First-principles data

α-cristobalite SiO2(101) surface with 4.9 single silanol groups per nm², surface O atom (bonded to Si, and to Hf of the adsorbate; 0.3 Å below the adsorbate-free surface's top heavy atom) beside the adsorbed product of the step O-HfCl3* + Me2NNH2 → O-HfCl2(NHNMe2)* + HCl (earlier: HfCl4 binds at O-H and loses Cl as HCl), adsorption density 0.61 nm⁻²
functional: r2SCAN ΔSCF on r2SCAN+rVV10 geometries
remark: its lab check passed, but had no case like this; the product may have lower forms
core-level O 1s binding energy (from the vacuum level of the adsorbate-free surface, calibrated to one measured line): 536.87 eV
core-level O 1s binding-energy shift (relative to the substrate's own line): -1.10 eV
initial-state part of the O 1s shift (relative to the substrate's own line): -0.46 eV
final-state (screening) part of the O 1s shift (relative to the substrate's own line): -0.64 eV

bare Cu(111) slab, O atom (bonded to C and Ge, and to Cu of the surface; O-C 1.42 Å, O-Ge 2.03 Å, O-surface Cu 1.99 Å; one of 2 alike) of intact adsorbed Ge(OMe)4, adsorption density 1.14 nm⁻²
functional: PBEsol ΔSCF on r2SCAN+rVV10 geometries
remark: its lab check passed, but had no case like this; at best metastable, as a reacted form is lower
core-level O 1s binding energy (from the Fermi level, calibrated to one measured line): 530.51 eV

OH-terminated m-HfO2(-111) (terminal OH: 2.3 nm⁻², bridging OH: 2.3 nm⁻²), surface O atom (bonded to 3 Hf, and to V of the adsorbate; 1.4 Å below the adsorbate-free surface's top heavy atom) beside the adsorbed product of the step O-H* + VO(OiPr)3 → O-VO(OiPr)2* + iPrOH, adsorption density 0.76 nm⁻²
functional: r2SCAN ΔSCF on r2SCAN+rVV10 geometries
remark: its lab check passed, but had no case like this; the product may have lower forms
core-level O 1s binding energy (from the vacuum level of the adsorbate-free surface, calibrated to one measured line): 534.90 eV
core-level O 1s binding-energy shift (relative to the substrate's own line): -0.30 eV
initial-state part of the O 1s shift (relative to the substrate's own line): -0.31 eV
final-state (screening) part of the O 1s shift (relative to the substrate's own line): 0.01 eV

amorphous Ta2O5 with 4.7 OH per nm², surface O atom (bonded to H and Ta, and to Ti of the adsorbate; donating an H bond to O; 1.2 Å below the adsorbate-free surface's top heavy atom) beside the adsorbed product of the step O-H* + TiCl4 → O-TiCl3* + HCl, coverage 0.79 per nm²
functional: HSE06 ΔSCF on r2SCAN+rVV10 geometries
remark: its lab check passed, but had no case like this; one small patch, and a learned potential made the glass; the surface is metastable, as it has a lower form; the product may have lower forms
core-level O 1s binding energy (from the vacuum level of the adsorbate-free surface, calibrated to one measured line): 536.19 eV
core-level O 1s binding-energy shift (relative to the substrate's own line): 0.88 eV

Si(111) with a full monolayer of Cl, one bound to each top Si atom, O atom (in H2O, which has no bond to the surface; bonded to 2 H) of reacted H2O2 (split into H2O (with no bond to the surface) and O (on Si)), adsorption density 0.87 nm⁻²
functional: r2SCAN ΔSCF on r2SCAN+rVV10 geometries
remark: other products may be lower
core-level O 1s binding energy (from the vacuum level of the adsorbate-free surface, calibrated to one measured line): 537.96 eV

clean β-Ga2O3(010) surface, surface O atom (bonded to 2 Ga, and to Al of the adsorbate; 0.4 Å above the adsorbate-free surface's top heavy atom) beside reacted AlMe2Cl (split into CH3AlCl (on Ga and O) and CH3 (on Ga)), adsorption density 0.73 nm⁻²
functional: PBEsol ΔSCF on r2SCAN+rVV10 geometries
remark: its lab check passed, but had no case like this; the surface is metastable, as it has a lower form; other products may be lower
core-level O 1s binding energy (from the vacuum level of the adsorbate-free surface, calibrated to one measured line): 537.80 eV
core-level O 1s binding-energy shift (relative to the substrate's own line): 1.38 eV

0.25 ML O(hcp)/Ru(0001)-(2×2), surface O atom (bonded to 3 Ru, and to W of the adsorbate; level with the adsorbate-free surface's top heavy atom) beside intact adsorbed WOCl4, adsorption density 0.99 nm⁻²
functional: RPBE ΔSCF on r2SCAN+rVV10 geometries
remark: its lab check passed, but had no case like this; at best metastable, as a reacted form is lower
core-level O 1s binding energy (from the Fermi level, calibrated to one measured line): 531.13 eV

hydroxyl-terminated wurtzite ZnO(0001) with bridging OH at a surface density of 5.6 nm⁻², surface O atom (bonded to H and 2 Zn; donating an H bond to O; 0.1 Å above the adsorbate-free surface's top heavy atom) beside the adsorbed product of the step O-In(NMe2)2* + H2O → O-In(NMe2)(OH)* + HNMe2 (earlier: In(NMe2)3 monomer binds at O-H and loses NMe2 as HNMe2), adsorption density 0.92 nm⁻²
functional: PBEsol ΔSCF on r2SCAN+rVV10 geometries
remark: its lab check passed, but had no case like this; the slab has an unscreened polarization field; the slab's own field lowers the top's lines by roughly 0.2 eV against the substrate's; the product may have lower forms
core-level O 1s binding energy (from the vacuum level of the adsorbate-free surface, calibrated to one measured line): 533.56 eV
core-level O 1s binding-energy shift (relative to the substrate's own line): 0.03 eV

clean α-Al2O3(0001), O atom (bonded to C; one of 3 alike) of intact adsorbed dicobalt hexacarbonyl tert-butylacetylene, adsorption density 0.73 nm⁻²
functional: HSE06 ΔSCF on r2SCAN+rVV10 geometries
remark: its lab check passed, but had no case like this; a bond of the surface opens; less sure, as electrons probably drifted into a level that the hole pulls down
core-level O 1s binding energy (from the vacuum level of the adsorbate-free surface, calibrated to one measured line): 539.64 eV
core-level O 1s binding-energy shift (relative to the substrate's own line): 4.41 eV

metal-insulator-metal stack (amorphous Al2O3, TiN(001) electrodes, O excess of 5.2 atoms/nm²), O atom (bonded to 1 Ti at 1.85 Å and 2 Al at 1.98 to 2.00 Å; bonded to the added Ti; 3.9 Å into the amorphous Al2O3 from the electrode's outer plane) at Ti on Al's site (2.2 Å into the amorphous Al2O3 from the electrode's outer plane) in a stack
functional: LAK ΔSCF on r2SCAN geometries
remark: atoms' shifts narrowly missed their lab check; one small model of the interface; the stack has a lower, rebuilt form; the oxide's binding energies are probably too high
core-level O 1s binding energy (from the Fermi level, calibrated to one measured line): 530.25 eV

hydroxylated anatase TiO2(001) at a terminal OH coverage of 4.7 nm⁻², surface O atom (bonded to 2 Ti, and to Hf of the adsorbate; 1.1 Å below the adsorbate-free surface's top heavy atom) beside intact adsorbed Hf(OMe)4, adsorption density 0.78 nm⁻²
functional: HSE06 ΔSCF on r2SCAN+rVV10 geometries
remark: its lab check passed, but had no case like this; the real surface's full reconstruction is left out
core-level O 1s binding energy (from the vacuum level of the adsorbate-free surface, calibrated to one measured line): 536.40 eV
core-level O 1s binding-energy shift (relative to the substrate's own line): 0.64 eV

hydroxylated rutile SnO2(110) (OH_t 4.7 nm⁻², OH_br 4.7 nm⁻²), surface O atom (bonded to Sn, and to Si of the adsorbate; accepting an H bond from O; level with the adsorbate-free surface's top heavy atom) beside the adsorbed product of the step O-H* + SiH3(NiPr2) → O-SiH3* + HNiPr2, adsorption density 0.78 nm⁻²
functional: PBEsol ΔSCF on r2SCAN+rVV10 geometries
remark: its lab check passed, but had no case like this; the product may have lower forms
core-level O 1s binding energy (from the vacuum level of the adsorbate-free surface, calibrated to one measured line): 536.06 eV
core-level O 1s binding-energy shift (relative to the substrate's own line): 0.12 eV

amorphous Al2O3 between TaN(001) electrodes, O atom (bonded to 2 Al at 1.70 to 1.74 Å with an angle of 126°; 4.0 Å into the amorphous Al2O3 from the electrode's outer plane) in a stack
functional: LAK ΔSCF on r2SCAN geometries
remark: atoms' shifts narrowly missed their lab check; one small model of the interface; the stack has a lower, rebuilt form; the oxide's binding energies are probably too high
core-level O 1s binding energy (from the Fermi level, calibrated to one measured line): 531.98 eV

monoclinic ZrO2(-111) hydroxylated to 4.5 bridged OH groups/nm², surface O atom (bonded to 2 Zr; accepting an H bond from N; 0.4 Å below the adsorbate-free surface's top heavy atom) beside reacted Ta(NMe2)5 (turned into C10H31N5Ta (with H from the slab, on O)), adsorption density 0.75 nm⁻²
functional: HSE06 ΔSCF on r2SCAN+rVV10 geometries
remark: its lab check passed, but had no case like this; other products may be lower
core-level O 1s binding energy (from the vacuum level of the adsorbate-free surface, calibrated to one measured line): 533.56 eV
core-level O 1s binding-energy shift (relative to the substrate's own line): -1.08 eV

GaAs(110) with one OH on each surface Ga atom and one H on each surface As atom, surface O atom (bonded to Ga, and to Si of the adsorbate; 0.1 Å below the adsorbate-free surface's top heavy atom) beside the adsorbed product of the step O-H* + SiH3(NiPr2) → O-SiH3* + HNiPr2, adsorption density 0.74 nm⁻²
functional: PBEsol ΔSCF on r2SCAN+rVV10 geometries
remark: its lab check passed, but had no case like this; the surface is metastable, as it has a lower form; the product may have lower forms
core-level O 1s binding energy (from the vacuum level of the adsorbate-free surface, calibrated to one measured line): 535.44 eV

amorphous InGaZnO4 surface at a coverage of 6.9 OH per nm², surface O atom (bonded to H and In, and to Al of the adsorbate; 0.7 Å above the adsorbate-free surface's top heavy atom) beside the adsorbed product of the step O-H* + O-AlCl2* → (O)2AlCl* + HCl (earlier: AlCl3 monomer binds at O-H and loses Cl as HCl), adsorption density 0.86 nm⁻²
functional: PBEsol ΔSCF on r2SCAN+rVV10 geometries
remark: its lab check passed, but had no case like this; one small patch, and a learned potential made the glass; the surface is metastable, as it has a lower form; the product may have lower forms
core-level O 1s binding energy (from the vacuum level of the adsorbate-free surface, calibrated to one measured line): 536.73 eV
core-level O 1s binding-energy shift (relative to the substrate's own line): 2.09 eV

bare Pd(111), O atom (in C5MoO5; bonded to C and Mo) of reacted Mo(CO)6 (split into C5MoO5 (on Pd) and CO (on Pd)), coverage 0.95 per nm²
functional: RPBE ΔSCF on r2SCAN+rVV10 geometries
remark: its lab check passed, but had no case like this; other products may be lower
core-level O 1s binding energy (from the Fermi level, calibrated to one measured line): 531.10 eV

hydroxyl-terminated bixbyite Y2O3(111) with 3.1 bridging OH groups per square nanometer, surface O atom (bonded to H and 3 Y; 0.6 Å below the adsorbate-free surface's top heavy atom) beside reacted acetic acid (split into C2H3O2 (on Y) and H (on O)), adsorption density 0.52 nm⁻²
functional: HSE06 ΔSCF on r2SCAN+rVV10 geometries
remark: its lab check passed, but had no case like this; other products may be lower
core-level O 1s binding energy (from the vacuum level of the adsorbate-free surface, calibrated to one measured line): 535.72 eV
core-level O 1s binding-energy shift (relative to the substrate's own line): 2.91 eV

AlN(10-10) with one OH on each surface Al atom and one H on each surface N atom, surface O atom (bonded to 2 H and Al; donating an H bond to Br, donating an H bond to O; 0.1 Å above the adsorbate-free surface's top heavy atom) beside reacted HBr (split into Br (with no bond to the surface) and H (on O)), adsorption density 1.08 nm⁻²
functional: r2SCAN ΔSCF on r2SCAN+rVV10 geometries
remark: its lab check passed, but had no case like this; the surface is metastable, as it has a lower form; other products may be lower
core-level O 1s binding energy (from the vacuum level of the adsorbate-free surface, calibrated to one measured line): 538.45 eV